Calculated properties

Calculations on Cs₃Au₂Cl₃IBr in I4̄m2, no. 119 with SCAN+rVV10 yield a calculated minimum vertical band gap of 1.274 eV.

With DFT (PBEsol), we obtain for RhCo2Ni2Al5 in P4/mmm (remark: without LO-TO splitting) a highest phonon wavenumber at q = 0 (without LO–TO splitting) of 403 cm⁻¹.

Calculations on IBr3 in P-1 (at 2 GPa) with rev-vdW-DF2 yield a calculated minimum vertical band gap of 0.669 eV.

With DFT (PBEsol), we obtain for ScHfZr₆ in P6̄m2, no. 187 a density of states N(E) averaged over approximately E_F ± 0.2 eV of 0.730 states/eV per atom.

With PET-OMat-S (machine-learned potential), we obtain for ordered CsPbI₀.₇₅Cl₂.₂₅ in Pm, no. 6 (+3% biaxial strain parallel to (100), zero out-of-plane strain) an E_strain of 5.410 meV per atom and an average of the two in-plane principal stresses (tension taken as positive) of 0.653 GPa.

Calculations on RhNiCu₂Al₄ in Imm2, no. 44 with hybrid DFT (HSE06) (remark: doubtful: it includes the strain energy of another functional's geometry) yield an energy relative to the ordered Amm2 structure of 7.055 meV per atom.

Calculations on Au₃Ni₅ in I4̄m2, no. 119 with HSE12s (remark: doubtful: the cell isn't fully relaxed) yield a calculated band gap of 0.00 eV.

Calculations on Rb3TcO4 in I-42m with DFT (PBEsol) yield a cell volume per atom of 20.7 Å3/atom.